Simulation summary

When an isolated pair of neutral Cl and Cu atoms (lowest electronic state found, positive if the Cu end is positive) is calculated with scalar-relativistic r²SCAN, the dipole moment μ at an interatomic distance of 0.5 Å is -1.28 D, the dipole moment μ at an interatomic distance of 0.6 Å is -1.74 D, the dipole moment μ at an interatomic distance of 0.7 Å is -1.07 D, the dipole moment μ at an interatomic distance of 0.8 Å is 0.01 D, the dipole moment μ at an interatomic distance of 0.9 Å is 0.93 D and the dipole moment μ at an interatomic distance of 1 Å is 1.63 D.

We ran RPBE//rev-vdW-DF2 on the dissociation of adsorbed MoO2Br2 into adsorbed MoOBr2 and O on O-precovered Mo(110) (6.2 O atoms per nm²) (simulation cell of 1.12 nm² in the surface plane) (remark: the layer rearranges into a higher form than its reference, and a lower one may exist) and found that its ETS − E(gas-phase reactant) is -1.41 eV and its change in apparent activation energy relative to the clean surface, both measured from the gas phase is 1.57 eV.